formula & symmetry & experimental value & theory & bulk modulus [GPa] \\
\hline
Cd$_2$F$_6$Sr & P-31m, trigonal & - & SOGGA & 60 \\
Hf3C2N & I4/mmm & - & DFT (PBEsol) & 268 \\
Ag$_4$GePd$_4$ & I4/mmm, tetragonal & - & DFT (PBEsol) & 153 \\
CaIn2Se4 & I422 & - & PET-OMAD-S (machine-learned potential) & 34 \\
ordered Hf$_{0.5}$Ti$_{0.5}$Al$_3$ & P4/mmm, tetragonal & - & MACE-MPA-0 (machine-learned potential) & 117 \\
Se$_3$SiSn & R-3, rhombohedral & - & DFT (PBEsol) & 42 \\
anatase (O$_2$Ti) & - & bulk modulus 183 GPa (anatase) & DFT (PBEsol) & 190 \\
IrMo$_7$ & I4/mmm, tetragonal & - & PET-OMat-S (machine-learned potential) & 252 \\
Cd$_4$HgSe$_6$Zn & P3m1, trigonal & - & DFT (PBEsol) & 53 \\
In$_3$LaY$_2$ & P4/mmm, tetragonal & - & HSE06 hybrid DFT & 58 \\
Au$_2$MgPd$_3$ & P-3m1, trigonal & - & HSE06 hybrid DFT & 139 \\
ordered Mg$_{0.5}$Cd$_{1.5}$Pd & P6/mmm, hexagonal & - & PET-OMat-S (machine-learned potential) & 71 \\